First-principles data

Task: estimate the r2SCAN with spin-orbit coupling result for InTaCl3 (indium tantalum chloride) (R-3, No. 148).
Answer: spin splitting at the valence edge in r2SCAN 0.000 meV, linear coefficient of the valence edge's spin splitting in r2SCAN 0.00 eV Å, share of Rashba's pattern in the valence edge's spins in r2SCAN 0.00 %, spin splitting at the conduction edge in r2SCAN 0.000 meV and linear coefficient of the conduction edge's spin splitting in r2SCAN 0.00 eV Å

Task: estimate the r2SCAN with spin-orbit coupling result for BiMgSeI3 (P3m1).
Answer: spin splitting at the valence edge in r2SCAN 82 meV, spin splitting at the conduction edge in r2SCAN 275 meV, linear coefficient of the conduction edge's spin splitting in r2SCAN 2.09 eV Å, share of Rashba's pattern in the conduction edge's spins in r2SCAN 100 % and share of the conduction edge's spins on one axis in r2SCAN 50 %

Q: What does r2SCAN with spin-orbit coupling give for Ba6CoSc2Ta3O18 (R-3m, No. 166)?
A: The spin splitting at the valence edge in r2SCAN is 0.000 meV, the linear coefficient of the valence edge's spin splitting in r2SCAN is 0.00 eV Å, the share of Rashba's pattern in the valence edge's spins in r2SCAN is 0.00 %, the spin splitting at the conduction edge in r2SCAN is 0.000 meV and the linear coefficient of the conduction edge's spin splitting in r2SCAN is 0.00 eV Å.